Formula, Space group, Functional, Result
orthorhombic Tl2RuBrCl5, "Fmm2, orthorhombic", r2SCAN+rVV10 shifted to the HSE06 gap, refractive index at long wavelengths 2.30; electronic permittivity 5.27; refractive index at 589 nm 2.62; birefringence at long wavelengths 0.129; birefringence at 589 nm 0.449; onset of direct absorption at 1 per μm 1.52 eV
Na2CaNpTe4, P2/m, r2SCAN+rVV10 shifted to the HSE06 gap, refractive index at long wavelengths 2.66; electronic permittivity 7.10; refractive index at 589 nm 2.83; birefringence at long wavelengths 0.256; birefringence at 589 nm 0.202; onset of direct absorption at 1 per μm 1.54 eV
FrAmI3, Cmcm, r2SCAN+rVV10 shifted to the HSE06 gap, refractive index at long wavelengths 1.98; electronic permittivity 3.93; refractive index at 589 nm 2.19; birefringence at long wavelengths 0.083; birefringence at 589 nm 0.352; onset of direct absorption at 1 per μm 2.16 eV
Ba2SiP4, Pnma, r2SCAN+rVV10 shifted to the HSE06 gap, refractive index at long wavelengths 2.91; electronic permittivity 8.49; refractive index at 589 nm 3.58; birefringence at long wavelengths 0.240; birefringence at 589 nm 0.675; onset of direct absorption at 1 per μm 2.04 eV
orthorhombic BaSr2SnCl8, "Pmmm, orthorhombic", r2SCAN+rVV10 shifted to the HSE06 gap, refractive index at long wavelengths 1.84; electronic permittivity 3.40; refractive index at 589 nm 1.89; birefringence at long wavelengths 0.009; birefringence at 589 nm 0.010; Abbe number 27
triclinic Cu3O3F, "P-1, triclinic", r2SCAN shifted to the HSE06 gap, refractive index at long wavelengths 3.27; electronic permittivity 10.7; refractive index at 589 nm 3.23; birefringence at long wavelengths 0.474; birefringence at 589 nm 1.444; onset of direct absorption at 1 per μm 1.49 eV
tetragonal Ra2HfS4, "I4/mmm, tetragonal", r2SCAN+rVV10 shifted to the HSE06 gap, refractive index at long wavelengths 2.45; electronic permittivity 5.99; refractive index at 589 nm 2.64; birefringence at long wavelengths 0.048; birefringence at 589 nm 0.070; onset of direct absorption at 1 per μm 1.92 eV
Bi(TeO3)I, P21/c, r2SCAN+rVV10 shifted to the HSE06 gap, refractive index at long wavelengths 2.35; electronic permittivity 5.51; refractive index at 589 nm 2.47; birefringence at long wavelengths 0.225; birefringence at 589 nm 0.267; Abbe number 14